a mean-field microkinetic model on optB88-vdW//rev-vdW-DF2 (worse than guessing on published processes) gives thermal ALD of Ru on Ru(0001) from Ru(CH2CHCHCH2)(PhEt), then H2O (doses: 10 Pa for 2 s then 100 Pa for 10 s, with 5 s purges, PhEt: ethylbenzene) (remark: this model missed its lab check; the precursor already loosens a ligand as it lands; the model has no sink for the precursor's carbon, so any that stays limits growth; self-limited growth, with solid C favoured; may be a numerical spike) a net Ru growth per cycle (300 °C) of 1.8 atoms/nm².